Calculated properties

Crystal; Space group; Case; Functional; Remark; Result
a single Ir adatom at a close-packed step of Rh(100); -; -; transition-state theory on r2SCAN+rVV10 with PBEsol's prefactor; "this method missed its lab check on barriers; the program warned about an electronic state; the slab's magnetism may be an artefact"; "step-down hop rate per path at 25 °C 1.9e-14 s⁻¹; step-down hop rate per path at 100 °C 3.3e-09 s⁻¹; step-down hop rate per path at 250 °C 0.0031 s⁻¹; step-down hop rate per path at 400 °C 6.4 s⁻¹"
amorphous indium gallium zinc oxide with an atomic ratio of In:Ga:Zn = 1:1:2; -; Zn atom (bonded to 4 O at 1.93 to 2.07 Å), pristine structure from quench run 1; r2SCAN with semicore states; "such values missed their lab check; a learned potential made the glass"; C_Q (e²qQ/h) of ⁶⁷Zn 27.3 MHz
β-Si3N4(0001) with 6.0 NH2 and 6.0 NH per nm², after adsorbing 4.0 HF per nm²; -; removal of one surface atom as NH3(g), 1.50 nm² cell; rev-vdW-DF2//r2SCAN+rVV10; "not checked against measurements; an upper bound"; removal energy at the easiest site found, with any ligands taken from the surface 0.48 eV
H interstitial in amorphous In-Zn-O (In:Zn = 1:3); -; realization no. 6 of the 153-atom cell; HISS; "a learned potential made the glass; not checked against measurements"; "depth of the (+1/-1) level below the conduction band edge with each charge state at its most stable site and only the hydride counted at -1 -0.90 eV; (+1/-1) charge transition level below the conduction band minimum, between the most stable site of each charge state -0.88 eV"
clean RuAl(110); -; "surface Ru atom (bonded to H, 6 Al and 4 Ru; level with the adsorbate-free surface's top heavy atom) beside intact adsorbed SiH3(NiPr2), 1.00 nm⁻² coverage"; r2SCAN+rVV10; at best metastable, as a reacted form is lower; "d(Ru–H) 2.03 Å; smallest bond length d(Ru–Al) 2.57 Å; maximum Ru–Al bond length 2.60 Å; shortest Ru–Ru bond 2.98 Å; largest bonded Ru–Ru distance 3.02 Å"
O₂Si≡Si• centre near the SiO2/Si(111) interface; -; 1.4 Å into the amorphous SiO2 from interface 1, total charge 0, reaction: Si• + NH3 → Si-NH2 + H; r2SCAN meta-GGA; "one path at one site in one model; the released atom ends up bonded, not free; an end point may not be fully relaxed; the path dips below its end; not checked against measurements"; EFS − EIS -0.81 eV
hcp Ru; P63/mmc; substitutional Cu dopant; DFT (PBEsol); this method missed its lab check; "lowest principal elastic dipole moment (positive sign: defect expands the lattice) -3.0 eV; second-largest principal component of the elastic dipole tensor (positive if the defect expands the lattice) -3.0 eV; P1 (elastic dipole principal values ordered P1 ≥ P2 ≥ P3, positive for dilatation of the crystal) -2.0 eV"
polar Pca2₁ phase of Hf0.5Zr0.5O2 with 6.25 cat.% Ge; -; uniform switching through the tetragonal structure, (001) film, ε_biax = +1%, one quasirandom Hf15Zr15Ge2O64 cell; HSE06 on r2SCAN+rVV10 geometries; the tetragonal structure is distorted; calculated VBM–CBM gap (at the transition state) 5.75 eV
gas-phase dissociation MoCl3(NCMe) → MoCl3 + MeCN; -; NCMe: acetonitrile; PBE0-D3(BJ)//ωB97X-D3(BJ); not checked against measurements; bond dissociation energy at 0 K 0.81 eV
Si (Fd-3m) with Ga on 3.12% of the Si sites (1.5×10²¹ cm⁻³); -; periodic array of neutral dopants, at the undoped r2SCAN lattice; r2SCAN meta-GGA; not checked against measurements; SOC-induced change in E_VBM − EF (undoped host, rigid-band approximation, same hole concentration) 0.015 eV
a-TiO2 slab with 4.1 surface OH per nm²; -; full inhibitor layer of 3-hexyne (bound by hexyne + H* → C6H11*), surface cell area 1.46 nm², 2.7 molecules nm⁻²; HSE06-D3(BJ)//r2SCAN+rVV10; "r2SCAN+rVV10 missed its lab check on layers' densities and losses; one patch of a glass that a learned potential made; sensitive to the site"; "mean per-molecule reaction energy (ΔE) -1.84 eV; reaction energy for refilling the vacancy left by the most weakly bound molecule -1.58 eV"
theta-TaN; P-6m2; Ru on Ta's site; r2SCAN meta-GGA; not checked against measurements; "relaxation volume -0.4 Å3; formation energy sensitivity to equibiaxial tensile strain in the (001) plane, ∂E_form/∂ε -57 meV/%; dE_f/dε for uniaxial stress ∥ [100] (ε > 0 in tension, min. over orientations) -44 meV/%; rate of change of the formation energy with uniaxial-stress tensile strain along [100], highest value over orientations 29 meV/%"
amorphous In-Ga oxide (In:Ga = 1:2); -; O atom (bonded to 2 In and 1 Ga at 1.83 to 2.09 Å), defect-free, quenched sample 2; r2SCAN with semicore states; "such values missed their lab check; a learned potential made the glass"; ¹⁷O quadrupolar coupling constant C_Q 4.35 MHz
layered hexagonal (held flat) GaN with Gd on 41.7% of the cation sites; -; stress-free, one quasi-random Ga28Gd20N48 cell; HSE06 on r2SCAN+rVV10 geometries; "not checked against measurements; 4f levels left out"; "ΔEv relative to wurtzite (anion alignment) 0.54 eV; CBM relative to wurtzite CBM (aligned at the anions) -0.07 eV"
the reaction Al(dmap)Cl* → AlCl* + dmap* on Al/Ni-terminated NiAl(110); -; dmap: 1-dimethylamino-2-propoxide; harmonic transition-state theory on optB88-vdW//rev-vdW-DF2; "the same calculation in rev-vdW-DF2 missed its lab check on barriers; DFT didn't follow the whole path"; "log10 k_fwd (s⁻¹) at 200 °C 0.6; log10 k_fwd (s⁻¹) at 300 °C 2.8; log10 k_fwd (s⁻¹) at 400 °C 4.3; 300 °C reverse rate constant per site at unit coverages, log10(k/s⁻¹) 11.4"
gas-phase protolysis Ru(dmpd)2 + HCOOH → Ru(HCOO)(dmpd) + Hdmpd; -; Hdmpd: 2,4-dimethyl-1,3-pentadiene, dmpd: 2,4-dimethylpentadienyl; ωB97M-V//ωB97X-D3(BJ); "this method missed its lab check on activation energies; the saddle lies below the separated products; part of the path wasn't followed, so the barrier may be higher"; Δ‡H at 298 K (singlet PES, referenced to separated reactants) 35.0 kJ mol⁻¹
SiI3 adsorbed on Ni/Si-terminated NiSi(111); -; -; rev-vdW-DF2; this method missed its lab check; E_f [HI(g)/SiH4(g)/H2(g) reference] -3.73 eV
zinc-blende GaAs; F-43m; Sb replacing As; HSE06 hybrid DFT; -; only stable charge state 0.00 e
unimolecular decomposition of TaOI2(g) to TaOI(g) and I(g); -; -; ωB97M-V//ωB97X-D3(BJ); "not checked against measurements; includes a large, rough spin-orbit shift; a ground state's spin is unsure"; bond dissociation energy at 0 K 3.71 eV
amorphous Hf2Si2O5N2; -; reaction Hf-N + HF → Hf-F + H-N of one molecule with one Hf-N bond, at one 2.21 Å bond picked for a low transition state, with the attacked Hf bonded to 3 O and 4 N, and the leaving N to 2 Si and 2 Hf at angles of 94°, 94° and 142° to the bond, in the product; r2SCAN+rVV10; "a learned potential made the glass; other bonds change too; the molecule splits at another bond first; the attacked bond doesn't fully break"; "Bader charge on the attacked Hf atom 2.55 e; AIM charge on the departing nitrogen atom -1.96 e; Bader charge q of the F from the incoming molecule -0.77 e; Bader charge on the transferred H atom 0.47 e"
dissociation of adsorbed SiCl2F2 into SiClF2* and Cl* on Si-terminated TaSi2(10-12); -; -; harmonic transition-state theory on rev-vdW-DF2; this method missed its lab check on barriers; "log10 k_fwd (s⁻¹) at 200 °C 5.4; log10 k_fwd (s⁻¹) at 300 °C 6.5; log10 k_fwd (s⁻¹) at 400 °C 7.4; 300 °C reverse rate constant per site at unit coverages, log10(k/s⁻¹) -1.3; log10 of the reaction probability per gas-surface collision at 300 °C -7.0"
Si2CN4; Aea2; H at an interstitial site; r2SCAN with HSE06 band edges; a lower state may be missing; "q_max (stable charge states) 1 e; lowest stable charge state q -1 e"
diamond cubic Si; Fd-3m; substitutional Cl dopant, lowest-energy configuration for each charge state; DD-r2SCAN; the spin is unsure; "charge-state transition level (+2/+1) referenced to the VBM 0.08 eV; dε(+2/+1)/dP, referenced to the VBM -2 meV/GPa; pressure coefficient of EC − ε(+2/+1) -15 meV/GPa"
monoclinic P21/c ZrO2 doped with 6.25% Ti on the cation sites; -; on a (111) polar-phase template at +3% epitaxial strain, in its own energetically favored orientation, one Zr30Ti2O64 quasirandom configuration; HSE06 on r2SCAN+rVV10 geometries; "not checked against measurements; the polar phase is strongly distorted"; film energy relative to the polar orthorhombic phase (Pca2_1) film -33.3 meV per formula unit